DFT results

CaNb2O5 (Pmmn, #59)
functional: PBEsol
formation energy: -2.71 eV atom⁻¹